r2SCAN run on Mo3 Ta2 W2 (C2/m, #12) finished: DOS near E_F (about ±0.2 eV) = 0.407 states/eV per atom